DFT results

wurtzite ZnO (space group P63mc), vacancy of O, charge +1, spin 1/2, about C3v symmetry, nucleus: Zn with 4 O at 1.96 to 2.00 Å, 3.17 Å from the atom with the most spin, mean of 6 alike; hybrid DFT (HSE06) (remark: this charge is never the stable one; the isotropic part lacks core polarization); principal component of A(⁶⁷Zn) with the smallest absolute value: 2.17 MHz; principal component of A(⁶⁷Zn) with the second-largest absolute value: 2.34 MHz; ⁶⁷Zn HFC tensor eigenvalue of greatest magnitude: 2.97 MHz